Within PBE0-D3(BJ)//ωB97X-D3(BJ), Mo(CH3)3F3 + Al(CH3)3 → Mo(CH3)4F2 + Al(CH3)2F (gas-phase ligand exchange) (remark: not checked against measurements) is found to have an enthalpy of reaction at 298 K of -76.1 kJ/mol. A surface O atom (bonded to 2 Hf, and to Si of the adsorbate; 0.4 Å below the adsorbate-free surface's top heavy atom) beside reacted SiMe3Cl (split into C3H9Si (on O) and Cl (on Hf)) on clean amorphous HfO2 surface (coverage 0.84 per nm²) was studied in r2SCAN+rVV10 (remark: one small patch, and a learned potential made the glass; other products may be lower), where its smallest bonded O–Hf distance equals 2.17 Å, its d_max(O–Hf) equals 2.24 Å and its r(O_surf–Si_ads) equals 1.68 Å. Within DFT-r2SCAN, silicon-site aluminum next to nitrogen-site oxygen in beta-silicon nitride (on the N site with 3 Si neighbours at a mean 1.73 Å, net spin 0 μB at charge 0 and 1 μB at charge -1) (remark: one charge is never the lowest (negative U); one vibration describes it poorly; from an extrapolated curve; such values missed their lab check) is found to have a Huang–Rhys S of the final charge state -1 after a vertical transition at the geometry of charge state 0 of 59. Within ωB97M-V//r2SCAN+rVV10, the reaction O-H* + [Cu(iPr-amd)]2 → O-Cu2(iPr-amd)* + HiPr-amd (first ligand exchange; iPr-amd = N,N'-diisopropylacetamidinato) on α-Al2O3(0001), hydroxylated, 15.3 bridging OH groups/nm² (1.37 nm² cell) (remark: not checked against measurements) is found to have an E_ads before reaction (negative = bound) of -1.89 eV, a ΔE_rxn from the separated reactants to the separated products of -0.04 eV, a reaction energy at the most stable site found, from separated reactants to separated products of -0.16 eV, an E_rxn with the gaseous product still adsorbed, relative to the separated reactants of -0.78 eV and a desorption energy of the gas-phase product of 0.74 eV. Within r2SCAN on HSE06 geometries, germanium-site arsenic next to oxygen-site fluorine in rutile germania (P42/mnm, no. 136) (charge +1, spin 1/2, about Cs symmetry, nucleus: O with 1 As at 1.78 Å and 2 Ge at 1.93 to 1.95 Å, 1.78 Å from the atom with the most spin) (remark: this charge is never the stable one) is found to have a C_Q(¹⁷O) of 8.34 MHz and an atomic spin population (Voronoi partitioning) of 0.025 electrons. Titanium-site bismuth in anatase titania (I41/amd, no. 141) (charge 0, spin 1/2, about D2d symmetry, nucleus: O with 3 Ti at 1.93 to 1.95 Å, 4.83 Å from the atom with the most spin, mean of 4 alike) was studied in PBEsol on HSE06 geometries (remark: this charge is never the stable one), where its isotropic ¹⁷O hyperfine constant A_iso equals -0.92 MHz, its ¹⁷O anisotropic hfi parameter (A∥ − a)/2 equals -1.38 MHz, its C_Q(¹⁷O) equals -1.16 MHz and its atomic spin population (Voronoi partitioning) equals 0.009 electrons. Within DFT (LDA), Li/Nb co-doped rocksalt GaN with 4.17% Li and 4.17% Nb on the cation sites (stress-free, one quasi-random Ga44Li2Nb2N48 cell) (remark: the same calculation in HSE06 missed its lab check) is found to have a theoretical energy band gap (counting any defect levels) of 0.79 eV. interstitial hydrogen near the interface between amorphous Al2O3 and monolayer MoS2 (0.1 Å into the monolayer MoS2 from interface 2, bonded to 1 O at charge +1, bonded to 1 Al at charge -1) was studied in r2SCAN+rVV10 (remark: one site in one model; shallow levels aren't counted; includes a wider rearrangement of the stack; its depth differs with its charge), where its stable net charge for a Fermi energy anywhere between the band edges of the MoS2 monolayer equals 1 e. Within LAK on r2SCAN geometries, an H atom (neighbours In at 1.86 Å (which has 5 O), In at 1.91 Å (4 O); nearest O at 2.37 and 2.58 Å) at an O vacancy holding one H (charge +1; as H on metal; the missing O was bonded to 3 In and 1 Ga; nearest metals In at 2.0 Å, In at 2.1 Å, Ga at 2.1 Å, In at 2.7 Å and Ga at 3.7 Å) in amorphous indium-gallium oxide (3:1 In:Ga) (remark: such values missed their lab check, which had only other elements; a learned potential made the glass) is found to have a C_Q(²H) of 0.040 MHz and an EFG asymmetry parameter η of 0.77. The etch step (*O)3Si(OSi(CH3)3) + HF(g) + HF(g) → (*O)2SiF(OSi(CH3)3) + *OH + HF(g) (HF breaking the Si-O back bond, with a second HF as the proton's relay) on silylated a-SiO2 (OSiMe3: 2.1 nm⁻², OH: 2.1 nm⁻²) (at the Si that starts bonded to O at 1.60, O at 1.60, O at 1.66 and O at 1.66 Å, whose 1.66 Å bond breaks, 1.45 nm² cell) was studied in r2SCAN+rVV10 (remark: one patch of a glass that a learned potential made; one site of one small amorphous model; the reference surface relaxed to a lower form), where its Si-F distance at the transition state (a bond that the reaction forms) equals 1.97 Å, its F-H distance at the transition state (a bond that the reaction forms) equals 1.14 Å, its O-H distance at the transition state (a bond that the reaction forms) equals 1.11 Å, its F···H distance in the TS, shorter of the two bonds that break equals 1.14 Å, its transition-state F-H bond length, longer of the two bonds broken equals 1.26 Å and its scissile Si–O bond length in the transition structure equals 1.81 Å. Within r2SCAN+rVV10, a free-standing slab model of the anatase (I41/amd) TiO2 (101) surface containing 6 cation layers (2×1 cell, bare, doped with 1 La for Ti and 1 interstitial H per 39 Å² cell, dopants in the outermost cation layer) (remark: not checked against measurements) is found to have a mean effective co-ordination number of lanthanum of 4.8, an average bond length d_avg at the La site of 2.306 Å, a mean net atomic charge of La from Bader analysis of 2.19 e, a nearest La–H separation of 2.88 Å and a change in bond vectors far from the dopant atoms (mean) of 0.01 Å. HfO2 (polar orthorhombic Pca2₁) doped with Nd on 6.25% of the cation sublattice and charge-balanced by vacancies on 1.56% of O sites ((111) film at 0% biaxial strain, one quasi-random Hf30Nd2O63 cell, uniform polarization reversal through the tetragonal structure) was studied in HSE06 on r2SCAN+rVV10 geometries (remark: the tetragonal structure is distorted; 4f levels left out), where its theoretical energy band gap (at the transition state) equals 5.81 eV.